HSE06 gives Cr2SrTe4 (space group #74) a theoretical smallest direct gap of 0.80 eV. r2SCAN gives ScGe (space group I41/amd) (no spin) a V/N of 19 Å³ per atom. r2SCAN predicts that O6SiSr2Ti (space group #225) has a volumetric mass density of 5.35 g/cm³, an E_compound − E_competing phases of 85 meV atom⁻¹ and a cohesive energy per atom of 6.28 eV/atom. r2SCAN gives the (101) surface of Mn2Ni2GaAs (space group P21/m) an E_surf of 1.2 J m⁻². r2SCAN predicts that YTi4N5 (space group R-3m) has a formation energy per atom of -1.9 eV/atom. r2SCAN+rVV10 predicts that Sr3Bi2O (space group Cmcm) has a volumetric mass density of 6.31 g/cm³, an E_compound − E_competing phases of 40 meV atom⁻¹, a cohesive energy per atom of 3.95 eV/atom and a DOS at EF of 0.15 per eV per atom. r2SCAN gives the (100) surface of KSrNbVO6 (space group Fddd) (remark: may be polar) an E_surf of 1.0 J m⁻². r2SCAN gives Cs2MoO5 (space group #1) a V/N of 21 Å³ per atom. Measurements on Mo (Im-3m) find a density of 10.22 g/cm³ (at STP). Measurements on Mo (bcc, Im-3m) find a cohesive energy of 6.81 eV per atom. r2SCAN gives molybdenum (space group #213) (non-spin-polarized) a volumetric mass density of 9.90 g/cm³, a cohesive energy per atom of 5.27 eV/atom and a DOS at EF of 0.816 per eV per atom. In experiments on ZrO2 (monoclinic, P21/c), the shear modulus is 96.5 GPa. In experiments on ZrO2 (phase not stated), the Young's modulus is 200 GPa. r2SCAN predicts that zirconium dioxide (space group #63) has a shear modulus of 21 GPa and a modulus of elasticity in tension of 58 GPa. r2SCAN predicts that Cu5NbO4 (space group #2) has a formation energy per atom of -1.2 eV/atom. r2SCAN predicts that Sr4Nb3O10 (space group I4/mmm) has a formation energy per atom of -3.1 eV/atom. r2SCAN predicts that B2RhSc3 (space group #47) has a formation energy per atom of -0.8 eV/atom. AFQMC on cohesion (with the RPA's size correction) gives BaGeTeO6 (space group P312) an atomisation energy per atom calculated with AFQMC of 4.74 eV/atom and a fraction of the cohesive energy due to electron correlation of 48 %. r2SCAN+U gives La2NiInO6 (space group Pmc21) (remark: the magnetic order is undecided) a net magnetization of 0.1 μB per atom. r2SCAN+DMFT at 600 K, paramagnetic gives CaCo2MgN2 (space group #115) (double counting: following, bands: r2scan, kelvin: 600) a gap in the paramagnetic DMFT spectral function of 0.0 eV, a largest PM-state long-lived site magnetic moment along one axis calculated with DMFT of 0.74 μ_B and a maximum DMFT instantaneous local moment √⟨m_z²⟩ of 1.57 μ_B. r2SCAN gives Hf2B (space group P-3m1) a V/N of 16 Å³ per atom. HSE06 predicts that B6CeFeMn (space group #47) has a theoretical bandgap of 0.0 eV. r2SCAN+rVV10 gives Ag2PtMoTe6 (space group P21/c) a V/N of 26 Å³ per atom. HSE06 predicts that Zr10O14N2Se3 (space group I-4m2) has a theoretical smallest direct gap of 1.14 eV and a theoretical electronic band gap Eg with SOC included of 0.24 eV. r2SCAN gives Cl2Fe2O7P2 (space group #5) a V/N of 18 Å³ per atom. r2SCAN gives OTl2Y (space group #129) a volumetric mass density of 9.61 g/cm³, a cohesive energy per atom of 4.47 eV/atom and a DOS at EF of 0.277 per eV per atom. HSE06 gives MgSnSb2 (space group P-4m2) a theoretical bandgap of 0.3 eV. r2SCAN gives Li2Mn2GaTe5 (space group Cc) a shear modulus of 6 GPa and a modulus of elasticity in tension of 18 GPa. r2SCAN+rVV10 gives Bi2CaO4 (space group #12) a volumetric mass density of 7.33 g/cm³, an E_compound − E_competing phases of 24 meV atom⁻¹ and a cohesive energy per atom of 4.57 eV/atom. HSEsol gives ordered Cs2SbI0.5Br0.5Cl5 (space group #123) a formation energy per atom of -1.4 eV/atom. r2SCAN predicts that the (100) surface of Li2RuNbO6 (space group Pc) (remark: may be polar) has an E_surf of 0.9 J m⁻². r2SCAN+U predicts that LiCoMnO4 (space group P4122) (element: Li) has a mean Li–host binding energy of 5.11 eV, an average voltage for full Li extraction of 5.11 V, a volume change upon lithium uptake relative to the lithium-free structure of 2.6 %, an E_hull of the fully Li-depleted phase (that phase excluded from the hull) of 151 meV atom⁻¹ and a maximum lattice strain upon complete lithium deintercalation of 1.4 %. r2SCAN gives BaNb5O8 (space group #83) a shear modulus of 93 GPa and a modulus of elasticity in tension of 239 GPa. As measured, CoNi (fcc, Fm-3m) has a shear modulus of 69.6 GPa and a Young's modulus of 183.4 GPa (tensile test). r2SCAN gives CoNi (space group Fd-3m) a shear modulus of 86 GPa and a modulus of elasticity in tension of 227 GPa. r2SCAN gives Nb2Sr (space group #51) a V/N of 30 Å³ per atom. r2SCAN+U+rVV10 gives NiCr2ZrO6 (space group P2/c) a formation energy per atom of -2.5 eV/atom.